Calculated properties

formula & symmetry & method & r2SCAN-calculated ε_inf \\
\hline
Mo2CF2 & P-3m1 & DFT-r2SCAN & 27.85 \\
Cu2GaAlS4 & I-4 & DFT-r2SCAN & 6.64 \\
Na5Sr4Nb7O24 & R3 & DFT-r2SCAN & 4.47 \\
Ti(SeO3)2 & Pa-3 & DFT-r2SCAN & 4.07 \\
CsNO3 & Pmmn & DFT-r2SCAN & 2.48 \\
RbAuO2 & Cmcm & DFT-r2SCAN & 3.25 \\
chalcopyrite silver aluminium telluride & - & DFT-r2SCAN & 7.59 \\
AgBiS2 & Fd-3m & DFT-r2SCAN & 14.73 \\